Compound; Space group; System; Theory; Result
Fe2CoNi; P4/mmm, no. 123; -2.25% uniaxial strain along [100], other dimensions held; rev-vdW-DF2; calculated VBM–CBM gap 0.0 eV
CdIn2SnSb4; Cm, no. 8; -; PBEsol; volume 35 Å3/atom